1. ZrTaRu, film, in (110) orientation,, ca. 11 Å thick, outermost ruthenium exchanged for rhodium: GAM work function Φ 3.90 eV
2. Ca2FeO3Br (P4/nmm, #129), two-dimensional crystal, 1-layer-thick film: LDA (remark: not the ground state) work function Φ 5.59 eV
3. CrCo5(010) slab (Cm, #8), slab thickness = 3.7 Å: vdW-DF2 (remark: doubtful) work function Φ 4.88 eV
4. TiRu, film, in (110) orientation,, ca. 9 Å thick, outermost titanium exchanged for iron: WC work function Φ 4.73 eV
5. TiNbMoCo(010) slab (Imm2, #44), slab thickness = 4.3 Å: r2SCAN work function Φ 3.95 eV
6. Ta2Nb2Mn(001) slab (I4/mmm, #139), slab thickness = 8.1 Å: r2SCAN+rVV10 work function Φ 4.20 eV
7. SrRuZnP(100) slab (P4/nmm, #129), slab thickness = 11.8 Å: HSEsol+SOC work function Φ 3.57 eV
8. WRu2Al (Fm-3m), (110) surface, 8.6 Å film: vdW-DF-cx work function Φ 4.84 eV
9. Ti3Mo2Pt(010) slab (Cmmm, #65), slab thickness = 19.9 Å: PBEsol work function Φ 4.38 eV
10. Ti2CAs (R-3m), (11-20) surface, 4.8 Å film: HSE06 work function Φ 4.41 eV
11. Hf3CoGe2 (Pnma), (001) surface, 10.3 Å film: HSE06 work function Φ 4.26 eV
12. Au2SnBi(001) slab (Pmmn, #59), slab thickness = 7.8 Å: HSE06 work function Φ 4.41 eV